Calculated properties

Q: What does HSE06 give for substitutional Zn on the In site in tetragonal Mg2Ag2In (space group P4/mbm, No. 127) (1 in 6) (remark: doubtful)?
A: The near-Fermi-level density of states (DOS, window half-width ≈ 0.4 eV) is 0.227 states/eV per atom.

Task: estimate the OFR2 result for cubic Ag3Hg (space group Pm-3m, No. 221).
Answer: near-Fermi-level density of states (DOS, window half-width ≈ 0.4 eV) 0.279 states/eV per atom

Q: What does HSE06 give for substitutional Ir on the Rh site in tetragonal ScTiRh (space group P4/nmm, No. 129) (1 in 8)?
A: The near-Fermi-level density of states (DOS, window half-width ≈ 0.4 eV) is 0.499 states/eV per atom.

Q: What does r²SCAN give for a neutral Al vacancy (next to 6 Al, 1 Ir and 6 Pd) in rhombohedral IrPd3Al4 (space group R3, No. 146) (32-atom cell)?
A: The near-Fermi-level density of states (DOS, window half-width ≈ 0.4 eV) is 0.380 states/eV per atom.

Q: What does r²SCAN-L give for orthorhombic W2VSnS8 (space group Imm2, No. 44)?
A: The near-Fermi-level density of states (DOS, window half-width ≈ 0.4 eV) is 0.228 states/eV per atom, the spin polarization around the Fermi energy is 35.60 % and the largest single-site spin moment (m_max) is 1.180 μB.

Task: estimate the HSE06 result for a neutral In-on-Ca antisite defect in tetragonal Ca2Pt3InGa4 (space group P-4m2, No. 115) (30-atom cell).
Answer: near-Fermi-level density of states (DOS, window half-width ≈ 0.4 eV) 0.367 states/eV per atom

Q: What does SOGGA11 give for Si substituting for Ti (12-fold site) in Ti5Se4 (space group I4/m) (1 in 15)?
A: The near-Fermi-level density of states (DOS, window half-width ≈ 0.4 eV) is 0.739 states/eV per atom.

Q: What does rev-vdW-DF2 give for tetragonal Y2ScGa9 (space group P4/mmm, No. 123)?
A: The near-Fermi-level density of states (DOS, window half-width ≈ 0.4 eV) is 0.375 states/eV per atom.

Q: What does rVV10 give for trigonal Hf3NbS8 (space group P-3m1, No. 164)?
A: The near-Fermi-level density of states (DOS, window half-width ≈ 0.4 eV) is 0.240 states/eV per atom.

Task: estimate the GGA-PBEsol result for substitutional Cd on the In site in hexagonal Hf3InN2 (space group P63/mmc, No. 194) (1 in 6).
Answer: near-Fermi-level density of states (DOS, window half-width ≈ 0.4 eV) 0.464 states/eV per atom

Task: estimate the BEEF-vdW result for substitutional N on the C site (next to 6 Ti) in rhombohedral Ta2Ti3C5 (space group R-3m, No. 166) (1 in 20).
Answer: near-Fermi-level density of states (DOS, window half-width ≈ 0.4 eV) 0.286 states/eV per atom

Q: What does HSE06 give for rhombohedral MgB (space group R-3m, No. 166)?
A: The near-Fermi-level density of states (DOS, window half-width ≈ 0.4 eV) is 0.167 states/eV per atom.